bare W(110), trimethylaluminium adsorbed on a full inhibitor layer of aniline (bound by aniline → C6H6N* + ½ H2; 2.0 per nm²), less one molecule per cell,, 1.48 nm² cell, gas at 10 Pa by transition-state theory on r2SCAN+rVV10 (remark: not checked against measurements; with estimated vibrations) → log10 of the equilibrium fractional coverage by the intact molecule, ignoring reactions (250 °C) 0.0